Computed values

When C18H8N4Te2 in C2/m, no. 12 (pressurized to 1 GPa) is calculated with rVV10, the volume is 10.5 Å³/atom.
We ran PET-MAD-S 1.6 (machine-learned potential) on Mg3NbAu4 in P4/mmm and found that its bulk modulus is 94 GPa.